DFT results

At the transition-state theory on ωB97M-V//r2SCAN+rVV10 level, the reaction O-H* + HfCl4 → O-HfCl3* + HCl at a full inhibitor layer of 1,2,4-triazole (bound by triazole + OH* → C2H2N3* + H2O; 3.4 per nm²), less one molecule per cell, on amorphous SiO2 with 4.1 OH per nm² (1.45 nm² cell, gas at 10 Pa) (remark: not checked against measurements; one patch of a glass that a learned potential made; the slab has a lower form; with estimated vibrations) shows a log10 of net reaction events per site per second at 150 °C, disregarding competing reactions of 3.3, a log10 of net reaction events per site per second at 250 °C, disregarding competing reactions of 4.1 and a log10 of net reaction events per site per second at 350 °C, disregarding competing reactions of 4.1. According to LAK on r2SCAN geometries, an O atom (bonded to 1 Ga and 2 Zn; 2.51 Å from the defect) at an O vacancy holding one H (charge +1; as H on metal; the missing O was bonded to 1 In, 2 Ga and 1 Zn; nearest metals Ga at 1.8 Å, Ga at 2.1 Å, In at 2.2 Å, Zn at 2.4 Å and Zn at 3.6 Å) in amorphous multicomponent oxide with In, Ga and Zn cations in a mole ratio of 1:2:1 (remark: such values missed their lab check; a learned potential made the glass) has a ¹⁷O quadrupolar coupling constant C_Q of 3.96 MHz. According to rev-vdW-DF2, the reaction Al(acac)(CH3)2* → Al(acac)(CH3)* + CH3* on Al/Sc-terminated Al3Sc(111) (acac: acetylacetonate) has an Al-C bond length in the transition state (breaking bond) of 2.94 Å, a magnitude of the imaginary vibrational wavenumber at the saddle point, slab kept rigid of 56 1/cm, a transition-state net Bader charge of the adsorbate of -2.47 e and a ΔE_ZPE‡ for the forward reaction of -0.02 eV. At the LAK with a full core hole on r2SCAN geometries level, an O atom (neighbours Zn at 1.91 Å (which has 4 O), Zn at 1.91 Å (4 O), In at 2.04 Å (5 O)) in amorphous multicomponent oxide with In, Ga and Zn cations in a mole ratio of 5:1:6 (defect-free, quenched sample 3, 1 eV broadening, energy scale calibrated to ZnO's measured peak) (remark: not checked against measurements; a learned potential made the glass) shows a cross section at the 1st of 2 maxima in the O K-edge NEXAFS spectrum of 1.06 Mb and an O K-edge XANES peak height (absolute cross section, 2nd of 2 peaks) of 0.43 Mb. According to rev-vdW-DF2, the band of the symmetric N-H stretch of NH2 bonded to two Hf (4 modes per cell) on aminated monoclinic HfO2(001), with 3.8 bridging NH2 and 3.8 bridging OH per nm² (1.1 nm² cell) (remark: not checked against measurements) has a per-cell infrared absorption intensity for light polarized normal to the surface of 5.5 km/mol. At the transition-state theory on HSE06-D3(BJ)//r2SCAN+rVV10 with a ωB97M-V cluster correction level, the reaction Sn (second layer) + Si (top layer) → Sn (top layer) + Si (second layer) (direct exchange between the top two layers; the two bonded atoms swap places directly, with no adatom or vacancy to help) on (2×1) phase of H-covered Si(001) (2.36 nm² cell) (remark: not checked against measurements) shows a log k (base 10, s⁻¹), 400 °C of -11.1, a log k (base 10, s⁻¹), 600 °C of -5.3, a log k (base 10, s⁻¹), 800 °C of -1.7 and a log k (base 10, s⁻¹), 1000 °C of 0.8. At the DFT-r2SCAN level, vacancy-mediated migration of Ga in TiSi2 (titanium disilicide) (Fddd, No. 70) (on Si's site, paired with a vacancy of Si, axes a < b < c, rich limits set by the pure elements or spontaneous vacancies, ignoring other compounds) (remark: this method missed its lab check; diffusion in real samples may be far faster) shows an activation energy for diffusion including vacancy formation in the titanium-rich limit of 2.19 eV and an activation energy for diffusion including vacancy formation in the silicon-rich limit of 2.98 eV. According to DFT (LDA), wurtzite Al0.67Sc0.33N with Be on 12.5% of the cation sites and compensating vacancies on 4.17% of the N sites (stress-free, one quasi-random Al26Sc16Be6N46 cell, uniform polarization reversal through the layered hexagonal structure) (remark: the same calculation in r2SCAN+rVV10 missed its lab check; real films switch at far lower fields) has an Ec (intrinsic, max. path slope, forward) of 9.3 MV/cm and an intrinsic coercive field for backward switching, from the steepest slope of the energy path of 8.8 MV/cm. According to rev-vdW-DF2, the carbon-depositing step CC(CF3)O* → CF3CO* + C* on the (111) face of rhodium (remark: this method missed its lab check) has an ETS − EIS, with the adsorbed reactant as initial state of 0.69 eV. At the DD-RSH-CAM level, a substitutional Gd atom in Ge (germanium) (remark: an unsure finite-size correction; not converged with the cell's size; spin-orbit coupling matters here, and is left out; may be too deep; a charge may not be stable; a less sure level; this method missed its lab check; 4f levels left out) shows a (+1/0) level relative to the valence band maximum of 0.00 eV and a (+1/0) level's depth below the conduction band minimum of 0.71 eV. At the r2SCAN+rVV10 level, HfO2 in the tetragonal P42/nmc phase with 6.25% aluminum and 6.25% tantalum substitution on the cation sublattice (clamped to the polar phase's (001) plane at -2% biaxial strain, in its own lowest orientation, one quasi-random Hf28Al2Ta2O64 cell) (remark: the tetragonal cell is distorted, and is tetragonal only on average) shows an average effective coordination number of O of 3.1 and a d_mean(O), bond length of 2.081 Å. At the rev-vdW-DF2 level, atomic O on the ferromagnetic Co(0001) surface (2.1 O atoms/nm², most stable site) shows a maximum displacement of the host atoms of 0.10 Å and an energy penalty for host lattice deformation of 0.12 eV. At the CCSD(T)//ωB97X-D3(BJ) level, gaseous GeH(OH) (name: hydrido(hydroxo)germanium) (remark: not checked against measurements) shows a VIE of 9.41 eV, an adiabatic ionisation energy of 9.10 eV, a vertical first electron affinity of 0.38 eV, an adiabatic electron affinity (EA_a) of 0.54 eV and a VDE of the anion of 0.62 eV. At the r2SCAN+rVV10 on rescaled rev-vdW-DF2 geometries level, H penetration into Cu(110) (1.8 H atoms/nm², from its most stable site on the surface to that up to 2.15 Å deep) shows an overall activation energy (no ZPE) of 0.99 eV. According to DFT-r2SCAN, P-3m1 Pt2Al3(01-12) with one adsorbed Cl atom per cell (151 Å² surface cell) (remark: not checked against measurements) has a k∥-conserving fraction of electron reflection of 0.95 and an electron interband reflection coefficient of 0.44. At the DFT (LDA) level, zinc blende ZnO with Sr on 25% of the cation sites (stress-free, one quasi-random Zn36Sr12O48 cell) (remark: not checked against measurements) shows a unit-cell edge length a of 4.687 Å. At the HSE06 on r2SCAN geometries level, GaAs (gallium arsenide) (F-43m, No. 216) (under a constant hydrostatic pressure of 4 GPa, in shear on (111) along [11-2], other stresses relaxed, stress and strain counted from the hydrostatic state) (remark: not checked against measurements; a rough estimate, from a coarse k-mesh) shows an ideal shear strength (estimated at the r2SCAN peak strain) of 6.19 GPa. At the DFT-PBEsol level, α-PbO2-type TiO2 with 1 La for Ti and 1 P for Ti in 8 formula units (lowest arrangement found, stress-free) (remark: the same calculation in r2SCAN+rVV10 missed its lab check; the rutile cell is partly reconstructed; the α-PbO2-type cell is probably only metastable; the α-PbO2-type cell is partly reconstructed; these methods wrongly put other TiO2 phases below rutile; the α-PbO2-type cell's phonons weren't tested) shows an energy with the rutile phase taken as zero of -22.0 meV per formula unit. According to detailed balance with unit sticking on optB88-vdW//rev-vdW-DF2, Al(CH3)3(ads) on RuAl(100) with Al termination (remark: the same calculation in rev-vdW-DF2 missed its lab check on binding energies) has a log10 of the desorption rate constant in s⁻¹ at 200 °C of 3.9, a log10 of the desorption rate constant in s⁻¹ at 300 °C of 6.5 and a log10 of the desorption rate constant in s⁻¹ at 400 °C of 8.3. At the ωB97M-V//ωB97X-D3(BJ) level, the electron-impact fragmentation of CoH(CO) gas into the cation Co(CO)⁺ and the atomic anion H⁻ (remark: not checked against measurements) shows a thermochemical threshold Eth(0 K) of 8.92 eV. At the r2SCAN ΔSCF on r2SCAN+rVV10 geometries level, a C atom (in C2H5S; bonded to 2 H, C and S) of the adsorbed product of the step EtSH → SEt* + H* (EtSH dissociates at a bond to H) on pristine Ru(0001) (coverage 0.99 per nm²) (remark: not checked against measurements; the product may have lower forms) shows a core-level C 1s binding-energy shift (relative to C bonded to 2 H, C and S in gaseous EtSH, after adding the adsorbate-free surface's work function) of -1.56 eV, an initial-state part of the C 1s shift (relative to C bonded to 2 H, C and S in gaseous EtSH, after adding the adsorbate-free surface's work function) of 1.30 eV and a final-state (screening) part of the C 1s shift (relative to C bonded to 2 H, C and S in gaseous EtSH, after adding the adsorbate-free surface's work function) of -2.86 eV. At the HSE06 on r2SCAN+rVV10 geometries level, a 5-layer stack of WSe2 in AbA BcB CbC BcB CaC stacking (sites lettered from the bottom, anions in capitals) (remark: not checked against measurements) shows a calculated band gap of 1.6 eV. At the DFT-r2SCAN level, a Si dangling bond (backed by three Si, a model of the Pb1 centre) with added H near the interface of Si4O5N2/Si(001) (1.1 Å into the Si from interface 2) (remark: one site in one model; a lower structure may be missing; the same calculation in HSE06 missed its lab check) shows a dissociation energy for release of a free H atom, defect charge q = 0 in both initial and final states of 3.35 eV, a hydrogen binding energy referenced to the free atom for a Fermi level at the silicon valence band edge (positive when bound) of 3.35 eV, a binding energy Eb with respect to a free H atom (EF at Si mid-gap, Eb > 0 if bound) of 3.35 eV and a dissociation energy to release a free H atom with the Fermi level at the CBM of Si (positive if bound) of 3.35 eV. At the HSE06 on r2SCAN geometries level, a Ga atom (with a share of the trapped electrons; neighbours O at 1.91, 1.93 and 1.95 Å; nearest metal Ga at 2.45 Å; 1.14 Å from the defect) at an O vacancy holding one H (charge -1; as H on metal; the missing O was bonded to 3 Ga; nearest metals Ga at 1.1 Å, Ga at 1.6 Å, Ga at 2.5 Å, Ga at 3.1 Å and Ga at 3.4 Å) in amorphous Ga2O3 (remark: such values missed their lab check; a learned potential made the glass; metals trap two of the electrons, and in HSE06 such forms are almost never as stable as charge +1) shows a ⁷¹Ga NMR quadrupolar coupling parameter C_Q of -16.4 MHz and a quadrupole asymmetry parameter η of 0.62.